Computed values

With DFT (r2SCAN), we obtain for a RuZn3/α-Ga2O3(0001) Schottky junction a specific interfacial energy of 0.60 J/m2.

Calculations on a CsF(100)/P2O5(100) junction with r2SCAN+rVV10 yield an ideal work of separation (W_sep) of 0.10 J/m2, a d_min (film–substrate) of 3.03 Å and a dipole-induced potential shift at the interface of -0.05 eV.

Calculations on the junction between β-(AlxGa1−x)2O3 (x = 0.125) and β-(AlxIn1−x)2O3 (x = 0.75), coherently strained to (001)-oriented β-AlGaO3 with a dielectric-dependent hybrid + SOC (remark: this method failed a lab check: barrier for holes) yield a valence band offset ΔE_v (positive if lower in β-Al1.5In0.5O3) of 0.181 eV.

Calculations on a Ta(110)/SiO2(100) [P4_12_12] junction with r2SCAN+rVV10 yield a d_min (film–substrate) of 1.96 Å.

With r2SCAN+rVV10 with HSE06 band edges, we obtain for LaBO3(011) on NiPS3(001) a valence band offset ΔE_v (positive if lower in NiPS3) of 0.48 eV and a conduction band offset ΔE_c (positive if lower in NiPS3) of 4.22 eV.

Calculations on P2/c YTaO4(001) on P63mc ZnO(11-20) with r2SCAN+rVV10 with HSE06 band edges yield a valence band offset ΔE_v (positive if lower in ZnO) of -0.56 eV and a conduction band offset ΔE_c (positive if lower in ZnO) of 2.55 eV.

Calculations on interstitial Cl at the type-B NiSi2(111)/Si(111) interface (1.95 x 10^14 cm^-2) with hybrid DFT (HSE06) (remark: another sort of site lies lower; an idealized interface; the same calculation in r2SCAN failed its lab check) yield an electron Schottky barrier height of 0.25 eV and a Schottky barrier height to p-type material, φ_Bp of 0.90 eV.

With r2SCAN+rVV10, we obtain for a NdMg2(100)/Cu2CdSiTe4(001) junction a d_min (film–substrate) of 2.83 Å and a dipole-induced potential shift at the interface of -1.60 eV.

With hybrid DFT (HSE06), we obtain for H interstitial at the Mo(110)/4H-SiC(0001) interface (1.22 x 10^14 cm^-2) (remark: the contact is strongly strained; a lone dopant may differ; an idealized interface; the same calculation in r2SCAN failed its lab check on Si and Ge) a relative energy of the interstitial in the interior of 4H-SiC (main interface site = 0) of 2.96 eV, a ΔE (interface interstitial minus main interface site) of 0.00 eV and an energy difference, interstitial in the Mo interior minus principal interface site of 0.90 eV.

With r2SCAN+rVV10, we obtain for the Ag(001)/shcherbinaite-structured V2O5(001) interface (remark: this method failed a lab check: a work of adhesion's change between two substrates) a separation work of 0.82 J/m2, a work of adhesion (capped at twice the metal surface energy) of 0.82 J/m2 and a Young–Dupré contact angle of 112 degrees.

Calculations on a MgAl2Se4(0001)/Bi2Te2Se(0001) junction with r2SCAN+rVV10 yield an ideal work of separation (W_sep) of 0.21 J/m2, a d_min (film–substrate) of 3.75 Å and a dipole-induced potential shift at the interface of -0.09 eV.

Calculations on Ta(110) on LiTaO3(10−10) (lithium niobate structure) with r2SCAN+rVV10 yield an interface distance d_int of 1.29 Å.